First-principles data

We ran r²SCAN on the (111) surface of CoPt2Zn (P4/mmm) (remark: on (111), next to Co, Pt and Zn, at a higher saddle than the lowest, with the bond at 1.63 Å) and found that its DFT-r2SCAN transition-state energy for bond cleavage in O2 is -0.73 eV.